Compound; Symmetry; Theory; Bulk modulus [GPa]
Co4Cu3; I4/mmm; DFT-PBEsol; 197